Simulation summary

Crystal & Symmetry & System & Method & Result \\
\hline
Ba2SrSb2 & P21/c & - & r2SCAN+rVV10 shifted to the HSE06 gap & calculated offset of the absorption onset above the band gap 0.06 eV; direct-transition absorption onset at α = 10 × 10⁴ cm⁻¹ 2.19 eV; α$_{direct}$ at λ = 589 nm 7.3 per μm; photovoltaic efficiency limit of a 0.5 μm film from direct optical transitions 24.6 % \\
La$_{3}$YSb$_{3}$ & C2, #5 & 121Sb Mössbauer spectrum & r2SCAN+rVV10 & ⟨δ⟩ relative to InSb 1.37 mm/s \\
C$_{8}$H$_{6}$N$_{2}$O & P2$_{1}$/c, #14 & - & r2SCAN+rVV10 & volume per atom 9.9 Å³/atom \\
Sr$_{2}$Ca$_{4}$Bi$_{3}$F$_{2}$ & I4/mmm, #139 & - & r2SCAN+rVV10 & Ca–F nearest-neighbor distance 2.46 angstrom; Sr–F nearest-neighbor distance 2.68 angstrom; Ca–Bi nearest-neighbor distance 3.19 angstrom \\
Y$_{4}$ZrIn$_{5}$ & P4/mmm, #123 & - & r2SCAN & Y 4d PDOS per atom integrated over occupied states 2.1; band center ε_4d − E$_{F}$ of occupied Y states -1.86 eV; Zr 4d PDOS per atom integrated over occupied states 3.1; band center ε_4d − E$_{F}$ of occupied Zr states -1.52 eV; In 5s PDOS per atom integrated over occupied states 1.1; band center ε_5s − E$_{F}$ of occupied In states -5.85 eV \\
LiTl$_{4}$Pa$_{3}$Se$_{8}$ & R$\bar{3}$m, #166 & - & r2SCAN+rVV10 & formation enthalpy -1.17 eV/atom \\
VMoIrSi & F$\bar{4}$3m, #216 & - & r2SCAN & interband contribution to ε$_{2}$ at 3 eV 35; interband contribution to ε$_{2}$ at 5 eV 12 \\
CaCo$_{12}$B$_{6}$ & R$\bar{3}$m, #166 & - & r2SCAN & net magnetic moment μ 0.55 μ_B/atom \\
KLi2Bi3S6 & C2/m & - & r2SCAN shifted to the HSE06 gap + spin-orbit coupling & n$_{∞}$ 2.95; ε$_{inf}$ 8.73; optical constant n at 589 nm 3.60; optical birefringence (λ → ∞) 0.309; double refraction for 589 nm light 0.702; direct-transition absorption onset at α = 1 × 10⁴ cm⁻¹ 1.72 eV \\
Ca$_{2}$Rh & C2/m, #12 & - & r2SCAN & lightness in the CIE L*a*b* color space 75; CIELAB a* 1; b* 3; C* value in CIELAB color space 3 \\
FeF4 & P212121 & - & r2SCAN+U & effective density of states in the valence band at 300 K 2.8e+19 cm⁻³; ΔE to next VB (same spin) 0.39 eV; energy separation between the spin-up and spin-down valence-band maxima 0.36 eV \\
TiWB$_{3}$ & Cmcm, #63 & - & r2SCAN & real part of the relative permittivity at 633 nm -0.30; Im(ε) at 633 nm 21 \\